Relaxed structures from a DFT study of the reaction HCOOH* → COOH* + H* on Ir(211) precovered with 1.6 acac per nm²

They can include metastable forms and reference structures, such as a clean host or a free molecule. Learned potentials proposed many of the starting structures, and made any amorphous part.

A slab (C15H21Ir120O6), relaxed in rev-vdW-DF2 with the first 60 atoms held:
162
Lattice="13.643 0 0 -2.7286 13.3674 0 0 0 27.5" pbc="T T F"
Ir 6.822 0 6
Ir -0.273 1.337 6
Ir 6.276 2.674 6
Ir -0.819 4.01 6
Ir 5.73 5.347 6
Ir -1.364 6.684 6
Ir 5.184 8.02 6
Ir -1.91 9.357 6
Ir 4.639 10.694 6
Ir -2.456 12.031 6
Ir 2.183 0.446 6.788
Ir 8.732 1.782 6.788
Ir 1.637 3.119 6.788
Ir 8.186 4.456 6.788
Ir 1.091 5.792 6.788
Ir 7.64 7.129 6.788
Ir 0.546 8.466 6.788
Ir 7.094 9.803 6.788
Ir 0 11.139 6.788
Ir 6.549 12.476 6.788
Ir 11.187 0.891 7.575
Ir 4.093 2.228 7.575
Ir 10.642 3.565 7.575
Ir 3.547 4.901 7.575
Ir 10.096 6.238 7.575
Ir 3.002 7.575 7.575
Ir 9.55 8.912 7.575
Ir 2.456 10.248 7.575
Ir 9.004 11.585 7.575
Ir 1.91 12.922 7.575
Ir 0 0 8.363
Ir 6.549 1.337 8.363
Ir -0.546 2.674 8.363
Ir 6.003 4.01 8.363
Ir -1.091 5.347 8.363
Ir 5.457 6.684 8.363
Ir -1.637 8.02 8.363
Ir 4.912 9.357 8.363
Ir -2.183 10.694 8.363
Ir 4.366 12.031 8.363
Ir 9.004 0.446 9.151
Ir 1.91 1.782 9.151
Ir 8.459 3.119 9.151
Ir 1.364 4.456 9.151
Ir 7.913 5.792 9.151
Ir 0.819 7.129 9.151
Ir 7.367 8.466 9.151
Ir 0.273 9.803 9.151
Ir 6.822 11.139 9.151
Ir -0.273 12.476 9.151
Ir 4.366 0.891 9.938
Ir 10.914 2.228 9.938
Ir 3.82 3.565 9.938
Ir 10.369 4.901 9.938
Ir 3.274 6.238 9.938
Ir 9.823 7.575 9.938
Ir 2.729 8.912 9.938
Ir 9.277 10.248 9.938
Ir 2.183 11.585 9.938
Ir 8.732 12.922 9.938
Ir 13.335 1.328 10.72
Ir 6.25 2.671 10.721
Ir 12.796 4.007 10.714
Ir 5.701 5.335 10.717
Ir 12.246 6.679 10.717
Ir 5.159 8.02 10.713
Ir 11.704 9.353 10.716
Ir 4.613 10.692 10.716
Ir 11.159 12.028 10.715
Ir 4.061 13.366 10.722
Ir 1.063 5.788 11.449
Ir 7.607 7.124 11.45
Ir 2.147 0.436 11.459
Ir 8.708 1.777 11.456
Ir 1.602 3.114 11.462
Ir 8.163 4.454 11.46
Ir 0.512 8.464 11.458
Ir 7.073 9.804 11.451
Ir -0.028 11.133 11.453
Ir 6.52 12.475 11.456
Ir 4.103 2.223 12.26
Ir 10.651 3.568 12.279
Ir 3.553 4.933 12.29
Ir 10.1 6.241 12.328
Ir 3.003 7.578 12.261
Ir 9.551 8.907 12.266
Ir 2.46 10.247 12.298
Ir 9.008 11.59 12.301
Ir 1.922 12.884 12.301
Ir 11.194 0.888 12.353
Ir 0.01 0.001 13.139
Ir 6.551 1.333 13.144
Ir -0.544 2.674 13.085
Ir 6.01 4.016 13.148
Ir -1.078 5.338 13.111
Ir 5.453 6.68 13.116
Ir -1.625 8.017 13.13
Ir 4.925 9.359 13.122
Ir 11.455 10.698 13.109
Ir 4.358 12.029 13.127
Ir 8.427 3.107 13.746
Ir 8.992 0.443 13.778
Ir 1.892 1.779 13.78
Ir 1.379 4.467 13.784
Ir 7.885 5.812 13.78
Ir 0.781 7.106 13.764
Ir 7.325 8.444 13.759
Ir 0.216 9.818 13.769
Ir 6.757 11.152 13.764
Ir -0.296 12.476 13.782
Ir 4.262 0.895 14.501
Ir 3.736 3.515 14.503
Ir 2.646 8.889 14.534
Ir 9.184 10.22 14.54
Ir 10.815 2.202 14.65
Ir 10.299 4.902 14.576
Ir 3.196 6.221 14.582
Ir 9.727 7.577 14.573
Ir 2.109 11.582 14.56
Ir 8.669 12.882 14.563
O 12.426 2.729 16.003
H 5.609 8.727 16.279
H -1.504 10.072 16.304
O 9.792 2.686 16.393
O 3.646 6.949 16.409
C 3.516 8.306 16.394
O 10.182 8.272 16.422
C 10.047 9.63 16.407
C 11.176 4.695 16.522
C 12.363 3.866 16.556
C 9.866 4.017 16.556
H 0.494 4.997 16.555
C 2.141 8.843 16.585
C 8.667 10.157 16.591
O 2.079 11.254 16.635
O 8.605 12.567 16.629
H 4.622 10.128 16.785
H 11.14 11.46 16.814
H 7.775 4.341 16.912
H 1.427 8.07 16.9
C 4.74 9.039 16.878
H 7.96 9.376 16.902
C 11.262 10.372 16.898
H 11.245 5.66 17.032
C 1.899 10.143 17.21
C 8.395 11.458 17.199
C -0.054 4.343 17.264
C 8.741 4.608 17.364
H 8.826 5.702 17.42
H 0.603 3.501 17.509
H 4.927 8.77 17.934
H 11.442 10.103 17.956
H -0.296 4.937 18.156
H 8.772 4.186 18.384
H 6.716 11.198 18.473
H 0.34 9.768 18.609
C 1.366 10.173 18.611
C 7.775 11.5 18.563
H 1.342 11.2 18.993
H 7.812 12.517 18.969
H 8.257 10.786 19.246
H 1.963 9.527 19.273
